DFT results

Task: estimate the rev-vdW-DF2 result for adsorbed B atom on Ru(10-15).
Answer: net Bader charge of the adsorbate -0.12 e, work function shift on adsorption at 1 adsorbate per 1.35 nm² 0.06 eV and highest harmonic vibrational frequency of the adsorbate 513 cm-1

Q: What does r2SCAN on r2SCAN+rVV10 geometries give for the reaction Si-H + NH3 → Si-NH2 + H2 of one molecule with one Si-H bond in hydrogenated amorphous silicon nitride (SiN:H) with 20% H (modelled as Si44N62H26) (at one 1.46 Å bond picked as typical, with the attacked Si bonded to 1 H and 3 N, and the leaving H to 1 Si) (remark: barely checked against measurements; the glass is a bond-switching model; probably about 0.2 eV too low, to judge by coupled cluster on molecules)?
A: The transition-state energy relative to the gas-phase molecule and pristine glass is 2.15 eV and the energy barrier relative to the most stable pre-reaction complex at the bond is 2.67 eV.

Task: estimate the r2SCAN meta-GGA result for the N interstitial (N_i) in hafnium oxide [Pca21, orthorhombic] (in the lowest-lying minimum on its diffusion path) (remark: depends on the cell's size; a rival form or path lies close; not checked against measurements).
Answer: lowest eigenvalue of the elastic dipole tensor in charge state -3, with the Fermi level at the VBM (positive for lattice expansion) 4.7 eV, intermediate principal value of the elastic dipole tensor (positive = expansive) for charge state -3, Fermi level at the VBM 15.7 eV and largest principal elastic dipole component, q = -3, Fermi level referenced to and set at the VBM (positive sign for lattice dilation) 26.9 eV

Q: What does HSE06 + Boltzmann transport with a constant relaxation time give for rock-salt yttrium antimonide [Fm-3m, cubic] (r2SCAN-relaxed structure) (remark: the same calculation in r2SCAN missed its lab check on Hall coefficients for a constant mean free path; without dispersion, so weakly bound layers or chains may lie too far apart; the mean Hall coefficient's sign depends on the scattering that is assumed)?
A: The ordinary R_H at 295 K (low-field limit, negative if electron-like) is 8.00 ×10⁻¹⁰ m³/C.

Task: estimate the r2SCAN meta-GGA result for an In atom (neighbours O at 2.08, 2.12, 2.21, 2.24, 2.28 and 2.31 Å; nearest metal In at 3.17 Å; 5.89 Å from the defect) at an O vacancy holding one H (charge 0; as H on metal; the missing O was bonded to 1 In, 1 Ga and 2 Zn; nearest metals Ga at 1.8 Å, Zn at 2.1 Å, In at 2.4 Å, Zn at 2.6 Å and Ga at 2.6 Å) in a-InGaZnO4 obtained at a quenching rate of 270 K ps⁻¹ (remark: a learned potential made the glass; this form is never the stable one in HSE06).
Answer: local s spin magnetization inside the PAW sphere 0.002 electrons, p-projected spin density integrated over the atomic PAW sphere 0.001 electrons and local d spin magnetization in the PAW sphere 0.001 electrons

Task: estimate the DD-PBE0 result for O vacancy in amorphous In–Ga–Zn–O with a cation ratio In:Ga:Zn of 2:3:1 (mean across sites, E_F at CBM, reservoir ½O2) (remark: a learned potential made the glass; not checked against measurements; some of its traps are shallow in r2SCAN, and may ionise in a larger cell).
Answer: formation energy at charge 0 3.53 eV

Q: What does r2SCAN meta-GGA give for zinc blende GaN doped with Hf on 18.8% of cation sites, charge-compensated by cation vacancies on 6.25% of cation sites (stress-free, Ga36Hf9N48 SQS supercell, one configuration) (remark: not checked against measurements)?
A: The total energy relative to the wurtzite structure is 49.7 meV per formula unit.

Q: What does r2SCAN meta-GGA give for cubic Laves phase Rh2La?
A: The cell length a is 7.652 Å.
As measured, Rh2La (Fd-3m) has a = 7.64 Å (C15 Cu2Mg type).

Task: estimate the scalar-relativistic PBE0 result for an isolated pair of neutral Fe and Hf atoms (lowest electronic state found, relative to the separate atoms) (remark: not checked against measurements; lacks spin-orbit coupling, which matters here).
Answer: V(r = 1 Å) 118.2 eV, V(r = 1.1 Å) 68.19 eV, V(r = 1.2 Å) 38.52 eV, V(r = 1.3 Å) 20.82 eV, V(r = 1.4 Å) 10.47 eV and V(r = 1.5 Å) 4.626 eV

Q: What does transition-state theory with Eckart tunneling on ωB97M-V//ωB97X-D3(BJ) give for the gas-phase abstraction WO2Cl2 + H → WO2Cl + HCl (remark: not checked against measurements; strong spin-orbit coupling is left out)?
A: The log10 of the ratio of reaction rate to collision rate at 100 °C in the high-pressure limit is -3.8, the log10 of the ratio of reaction rate to collision rate at 200 °C in the high-pressure limit is -3.4, the log10 of the ratio of reaction rate to collision rate at 300 °C in the high-pressure limit is -3.1 and the log10 of the ratio of reaction rate to collision rate at 400 °C in the high-pressure limit is -3.0.

Q: What does r2SCAN meta-GGA give for Ge on Hf's site in HfZrO4 [Pc] (polar orthorhombic phase, Hf and Zr in alternate (001) planes, charge 0)?
A: The Zr Bader charge (mean of 2 atoms, 3.4 Å from defect centre) is 2.68 e, the Bader charge on a single Hf atom at 3.5 Å from the defect centre is 2.65 e, the Bader charge on a single Zr atom at 3.6 Å from the defect centre is 2.68 e, the Bader charge on a single O atom at 3.6 Å from the defect centre is -1.31 e, the Bader charge on a single Hf atom at 3.6 Å from the defect centre is 2.67 e and the Bader charge on a single Hf atom at 3.7 Å from the defect centre is 2.66 e.

Task: estimate the harmonic transition-state theory on rev-vdW-DF2 result for the reaction Si2H6* → 2 SiH3* on Si-terminated C54-TiSi2(111) precovered with 4.4 CH3CH(CH3)O per nm² (1.36 nm² surface supercell) (remark: this method missed its lab check on clean surfaces' barriers; the surface itself rearranges; an adsorbed state may be short-lived; the layer has a lower arrangement that the search missed; counts from the reactant's rearranged layer; the top may be too high, as its layer is in a higher form than the reactant's; the search may have missed a lower arrangement of the layer; only an estimate, as no saddle converged).
Answer: log₁₀(k_−1/s⁻¹), reverse step, per site with θ = 1 for each reacting adsorbate, T = 300 °C 8.4

Task: estimate the rev-vdW-DF2 result for gaseous Ta4Cl16F4 in the saturated vapor over solid Ta4Cl16F4 (molecular crystal, space group I-4, 1 formula unit per primitive cell) (remark: this method missed its lab check on differences between like compounds; melting and decomposition are ignored; this functional's sublimation energies depend on the pseudopotentials).
Answer: mole fraction at T(P_vap = 1 Torr) 1.4e-05

Q: What does LAK on r2SCAN geometries give for an O atom (neighbours Ga at 1.85 Å (which has 4 O), Zn at 2.00 Å (4 O), In at 2.11 Å (6 O); 2.42 Å from the defect) at interstitial H (charge 0; as H on metal; nearest metals Zn at 1.7 Å, In at 2.2 Å, Zn at 2.6 Å, Ga at 3.0 Å and Ga at 3.2 Å) in amorphous InGaZnO_x (In/Ga/Zn molar ratio 5/1/3) (remark: a learned potential made the glass; the structure isn't a minimum in HSE06; this form is never the stable one in HSE06)?
A: The local s spin magnetization inside the PAW sphere is 0.005 electrons and the p-projected spin density integrated over the atomic PAW sphere is 0.113 electrons.

Q: What does DD-PBE0 give for oxygen interstitial (O_i) in a-In-Ga-Zn-O with In:Ga:Zn = 3:2:1 (at a site where it rests at charge 0 as a peroxide ion, with O bonded to Ga at 1.91 Å, In at 2.16 Å, and O bonded to Zn at 1.98 Å, Ga at 2.01 Å, Fermi level at the conduction band minimum, against ½O2) (remark: a learned potential made the glass; not checked against measurements, and a related check on crystals missed; one site in one model)?
A: The formation energy at charge 0 is 0.79 eV and the formation energy at charge -2 is -1.69 eV.

Task: estimate the RPA+rSE@PBEsol//r2SCAN+rVV10 result for SiMe3(OMe) adsorbed on bare Ge(100), with buckled dimers (p(2×2)) (molecular adsorption, coverage 0.78 nm⁻²) (remark: not checked against measurements).
Answer: electronic adsorption energy ΔE_ads, exothermic negative -0.98 eV

Task: estimate the r2SCAN meta-GGA result for the S interstitial (S_i) in nickel monosilicide [Pnma, orthorhombic] (host Ni forced off its site and replaced there by S, exposed to 1 bar S2 gas, compound formation suppressed) (remark: not checked against measurements).
Answer: log10 of the equilibrium concentration of dissolved S in atoms per host atom at 100 °C -45.5, log10 of the equilibrium concentration of dissolved S in atoms per host atom at 400 °C -27.5 and log10 of the equilibrium concentration of dissolved S in atoms per host atom at 800 °C -19.1

Task: estimate the HSE06-D3//r2SCAN+rVV10 result for SiHMe3 adsorbed on amorphous SiO2 with 4.1 OH per nm² (molecular adsorption, coverage 0.69 nm⁻²) (remark: the same calculation in r2SCAN+rVV10 missed its lab check; one small patch, and a learned potential made the glass; the surface is metastable, as it has a lower form).
Answer: electronic adsorption energy ΔE_ads, exothermic negative -0.78 eV

Q: What does r2SCAN+rVV10 give for a C atom (bonded to N and 2 C) of intact adsorbed aniline on clean Co(0001) (coverage = 1.19/nm2)?
A: The bonded C–N distance is 1.41 Å, the smallest bond length d(C–C) is 1.42 Å, the length of the longest carbon–carbon bond is 1.43 Å and the height above the topmost non-hydrogen atom of the adsorbate-free surface is 2.2 Å.

Task: estimate the ωB97X-D3(BJ) result for the gas-phase reaction Ru(EtCp)(dmpd) + Si(NH2)4 → Ru(NHSi(NH2)3)(dmpd) + EtCpH (second reactant: a molecular model of an amino group; surface modeled: silicon nitride; EtCpH: 1-ethylcyclopentadiene, dmpd: 2,4-dimethylpentadienyl) (remark: the new group bends back onto the metal, which a surface may not allow).
Answer: distance between the newly bonded Ru and N atoms in the first product 1.96 Å, Mayer bond order (MBO) of the newly formed Ru–N bond in the first product 0.68 and Ru Hirshfeld charge (first product) 0.36 e

Q: What does r2SCAN meta-GGA give for a Zn atom (bonded to 4 O; 2.27 Å from the defect) at interstitial H (charge -1; as H on metal; nearest metals Zn at 1.7 Å, In at 1.9 Å, Zn at 2.3 Å, Zn at 2.9 Å and Ga at 3.1 Å) in amorphous InGaZnO_x (In/Ga/Zn molar ratio 1/1/2) (remark: such values missed their lab check; a learned potential made the glass; usually not the lowest form at this charge; includes a lasting rearrangement of the glass)?
A: The ⁶⁷Zn quadrupole coupling constant (C_Q) is -28.3 MHz and the EFG asymmetry parameter η is 0.82.

Task: estimate the HSE06 on r2SCAN geometries result for an In atom (neighbours O at 2.10, 2.11, 2.28 and 2.29 Å; nearest metal Ga at 3.21 Å; 2.12 Å from the defect) with the most spin in its sphere at an O vacancy (charge +1; the missing O was bonded to 4 In; nearest metals In at 2.1 Å, In at 2.2 Å, In at 2.6 Å, In at 2.6 Å and In at 3.7 Å) in amorphous In-Ga-Zn oxide (In:Ga:Zn = 3:1:1) (remark: a learned potential made the glass; it may ionize in a larger cell; this form is never the stable one in HSE06).
Answer: local s spin magnetization inside the PAW sphere 0.086 electrons, p-projected spin density integrated over the atomic PAW sphere 0.042 electrons and local d spin magnetization in the PAW sphere 0.010 electrons

Task: estimate the DFT-LDA result for the P21/c monoclinic phase of HfO2 with Y dopants on 6.25% of cation sites and Ta co-dopants on 6.25% (stress-free, Hf28Y2Ta2O64 SQS supercell, one configuration).
Answer: direction-averaged clamped-strain static permittivity 18.0, lowest principal static κ at fixed strain 14.5, middle principal static relative permittivity at fixed strain 18.7 and maximum principal value of the clamped static dielectric tensor (constant strain) 20.6

Task: estimate the PBEsol on HSE06 geometries result for substitutional As on the O site (As_O) in zincite (zinc oxide) (charge +1, spin 1, about C1 symmetry, nucleus: Zn with 3 O at 1.92 Å and 1 As at 2.47 Å, 2.47 Å from the atom with the most spin).
Answer: zinc-67 nuclear quadrupole coupling constant (NQCC) 44.8 MHz and Voronoi atomic spin population ρ 0.116 electrons

Task: estimate the ωB97M-V/SMD//B3LYP-D4 result for the third transition state in the aqueous cleavage of the Si-N bond of Si(NH2)2-NH in the ring Si(NH2)2NH(SiH2NH) (a cluster model of silicon nitride) by HF (3 further explicit waters, etchant at 1 mol/L, associative path; at this point: Si-N breaks and H transfer).
Answer: Si–N(leaving group) Wiberg bond index 0.33, IAO partial charge of the central Si 1.80 e and partial charge on the leaving nitrogen from intrinsic atomic orbital analysis -0.99 e

Q: What does DD-RSH-CAM give for substitutional Fe on the Al site (Fe_Al) in ordered Ga0.125Al0.875N [Cm, monoclinic] (alloy with ordered site occupancy, 2a crystallographic site with 4 adjacent nitrogen atoms, 1.90 Å away on average) (remark: this method missed its lab check on levels)?
A: The photoluminescence linewidth at 300 K for recombination of a valence-band hole with the defect in charge state -1 is 0.63 eV.

Q: What does r2SCAN ΔSCF on r2SCAN+rVV10 geometries give for a Cl atom (bonded to Mo, and to Si of the surface) of intact adsorbed MoO2Cl2 on bare CoSi2(111), ending in a Si-Co-Si trilayer (coverage 0.91 per nm²) (remark: not checked against measurements; partly dissociated, with a bond stretched by over 18%)?
A: The Cl 2p3/2 core-level shift (CLS) from Cl bound to Mo in gas-phase MoO2Cl2 after conversion to the vacuum scale by adding the adsorbate-free surface's work function is -2.86 eV, the Cl 2p3/2 initial-state shift vs. Mo-bound Cl in MoO2Cl2(g), adsorbate-free surface work function added is -0.32 eV and the final-state component ΔE_final of the Cl 2p3/2 shift from Cl bonded to Mo in MoO2Cl2 gas, after addition of the work function of the surface without adsorbate is -2.54 eV.

Task: estimate the scalar-relativistic ωB97M-V result for the isolated neutral O–La diatomic system (lowest electronic state found, head-on collision, vs. center-of-mass energy) (remark: not checked against measurements).
Answer: classical turning point at 1000 eV 0.4756 Å

Q: What does transition-state theory on optB88-vdW//r2SCAN+rVV10 give for the reaction Hf(NEtMe)4 → C12H31HfN4* + H* (by C-H scission; Hf(NEtMe)4 = tetrakis(ethylmethylamido)hafnium) at a full inhibitor layer of acetylacetone (enol) (bound by Hacac → C5H7O2* + ½ H2; 2.7 per nm²), less one molecule per cell, on clean W(110) (surface cell area 1.48 nm², p = 10 Pa) (remark: not checked against measurements; an unconfirmed saddle; assumes that the H is carried off; other bonds change too; with estimated vibrations)?
A: The base-10 logarithm of the per-site net rate in s⁻¹ at 150 °C, assuming no competing reactions is -0.2, the base-10 logarithm of the per-site net rate in s⁻¹ at 250 °C, assuming no competing reactions is -1.5 and the base-10 logarithm of the per-site net rate in s⁻¹ at 350 °C, assuming no competing reactions is -2.4.

Task: estimate the GGA-PBEsol result for wurtzite AlN with Sc on 41.7% of the cation sites (stress-free, one quasi-random Al28Sc20N48 cell).
Answer: v_L along c at constant D 7.93 km/s

Q: What does RPBE give for Ir(110)-(1×2), with missing rows?
A: The electron work function is 5.05 eV.

Q: What does a collision-limit estimate on ωB97M(2)//PBE0-D3(BJ) give for the gas-phase reaction GeCl3(OMe) → GeCl2(OMe) + Cl (remark: not checked against measurements)?
A: The log10 of the upper limit to the high-pressure-limit rate constant (s⁻¹) at 200 °C is -24.8, the log10 of the upper limit to the high-pressure-limit rate constant (s⁻¹) at 300 °C is -17.4 and the log10 of the upper limit to the high-pressure-limit rate constant (s⁻¹) at 400 °C is -12.3.